[mBEEF] Al₆NP₄As (#6), neutral Al vacancy (site 2 of 6), 24-atom supercell, elemental reference states (remark: doubtful: it includes the strain energy of another functional's geometry): energy of formation = 4.28 eV
[DFT (r2SCAN)] Pb2CdSeTe2 (C2/m), neutral Pb vacancy (next to 1 Se and 5 Te), 36-atom cell, from the pure elements (remark: doubtful: the cells may differ in a second way, such as a distortion that only some of them made, so their differences needn't come from the stated change): energy of formation = 1.92 eV
[DFT (PBEsol)] SnCdPb₆S₈ (#10), neutral Sn interstitial, 32-atom supercell, elemental reference states: energy of formation = 2.14 eV
[optPBE-vdW] SnSi11 (P31m), neutral H interstitial, 36-atom cell, Si-rich (remark: doubtful: it includes the strain energy of another functional's geometry): energy of formation = 1.48 eV
[DFT (PBEsol)] ordered Mg₀.₄Cd₀.₆S (#44), neutral Cd on the Mg site, 30-atom supercell, elemental reference states: energy of formation = 1.56 eV
[PET-OMat-S (machine-learned potential)] Mo₃Nb₂Ti (#35), neutral Nb vacancy (next to 10 Nb and 4 Ti), 24-atom supercell, elemental reference states: energy of formation = 2.58 eV
[DFT (r2SCAN)] AgKCO₃ (#54), neutral O interstitial, 24-atom supercell, elemental reference states: energy of formation = 1.75 eV
[hybrid DFT (HSE06)] MgHg4STe4 (Imm2), neutral S vacancy, 50-atom cell, from the pure elements (remark: doubtful: it includes the strain energy of another functional's geometry): energy of formation = 1.74 eV
[hybrid DFT (HSE06)] ordered Zr₀.₈₇₅Ti₀.₁₂₅N (#123), neutral H at an interstitial site, 32-atom supercell, elemental reference states (remark: doubtful: it includes the strain energy of another functional's geometry): energy of formation = 1.40 eV
[r²SCAN-L] Al₂Ga₃N₄P (#8), neutral P on the Ga site (site 3 of 3), 30-atom supercell, elemental reference states (remark: doubtful: it includes the strain energy of another functional's geometry): energy of formation = 2.75 eV
[hybrid DFT (HSE06)] Rh₇Mg₄As₆ (#229), neutral Mg on the As site, 34-atom supercell, elemental reference states (remark: doubtful: it includes the strain energy of another functional's geometry): energy of formation = 0.50 eV
[AM05] Bi₂Mg₂NaK (#99), neutral K vacancy, 24-atom supercell, elemental reference states (remark: doubtful: it includes the strain energy of another functional's geometry): energy of formation = 1.61 eV